Task: estimate the ωB97M-V//PBE0-D3(BJ) result for the gas-phase reaction Zr(NMe2)(OH)3 → Zr(OH)3 + NMe2 (remark: not checked against measurements).
Answer: bond dissociation enthalpy at 298 K 352.6 kJ/mol, Gibbs energy of reaction at 298 K and 1 bar 301 kJ/mol, Gibbs energy of reaction at 500 K and 1 bar 266 kJ/mol and Gibbs energy of reaction at 700 K and 1 bar 232 kJ/mol

Q: What does ωB97M(2)//PBE0-D3(BJ) give for the gas-phase reaction Ni(tfac)2 → Ni(tfac) + tfac (tfac: trifluoroacetylacetonato) (remark: not checked against measurements; a ground state's spin is unsure)?
A: The bond dissociation enthalpy at 298 K is 375.1 kJ/mol.

Q: What does r²SCAN-D4//PBE0-D3(BJ) give for the gas-phase reaction Pd(hfac)2 → Pd(hfac) + hfac (hfac: hexafluoroacetylacetonato) (remark: not checked against measurements; the functionals disagree widely)?
A: The bond dissociation enthalpy at 298 K is 376.5 kJ/mol.

Task: estimate the ωB97M-V//PBE0-D3(BJ) result for the gas-phase reaction MoF5(NH2) → MoF5 + NH2 (remark: not checked against measurements).
Answer: bond dissociation enthalpy at 298 K 202.4 kJ/mol, Gibbs energy of reaction at 298 K and 1 bar 149 kJ/mol, Gibbs energy of reaction at 500 K and 1 bar 113 kJ/mol and Gibbs energy of reaction at 700 K and 1 bar 79 kJ/mol

Task: estimate the ωB97M(2)//PBE0-D3(BJ) result for the gas-phase reaction BiH2(nPr) → BiH2 + nPr (remark: not checked against measurements).
Answer: bond dissociation enthalpy at 298 K 200.1 kJ/mol

Q: What does CCSD(T)//PBE0-D3(BJ) give for the gas-phase reaction GeH(NMe2)3 → GeH(NMe2)2 + NMe2 (remark: not checked against measurements)?
A: The bond dissociation enthalpy at 298 K is 317.2 kJ/mol.

Q: What does r²SCAN-D4//PBE0-D3(BJ) give for the gas-phase reaction Ni(CO)3(thf) → Ni(CO)2(thf) + CO (thf: tetrahydrofuran) (remark: this method missed its lab check)?
A: The bond dissociation enthalpy at 298 K is 130.5 kJ/mol.

Task: estimate the CCSD(T)//PBE0-D3(BJ) result for the gas-phase reaction GeMe3(OPh) → GeMe3 + OPh (remark: not checked against measurements).
Answer: bond dissociation enthalpy at 298 K 336.3 kJ/mol